{"compound": "dissociative ionization of gas-phase RuBr2(CO)4 by electron impact to give RuBr(CO)4⁺ + Br + 2e⁻", "method": "PBE0-D3(BJ)//ωB97X-D3(BJ)", "remark": "not checked against measurements", "minimum energy thermochemically required for the reaction at 0 K [eV]": 10.22}
{"compound": "dissociative electron attachment to gas-phase NbCl5 yielding Cl⁻ and NbCl4", "method": "r2SCAN-D4//ωB97X-D3(BJ)", "remark": "not checked against measurements", "minimum energy thermochemically required for the reaction at 0 K [eV]": -0.45}
{"compound": "NbH + O⁺ + 2e⁻ channel in the electron ionization of gas-phase Nb(O)H", "method": "B2GP-PLYP-D3(BJ)//ωB97X-D3(BJ)", "remark": "not checked against measurements", "minimum energy thermochemically required for the reaction at 0 K [eV]": 21.45}
{"compound": "the gas-phase ion-pair formation e⁻ + LaCl2(NEtMe) → LaCl2⁻ + NEtMe⁺ (rearranged) + e⁻", "method": "PBE0-D3(BJ)//ωB97X-D3(BJ)", "remark": "not checked against measurements", "minimum energy thermochemically required for the reaction at 0 K [eV]": 7.81}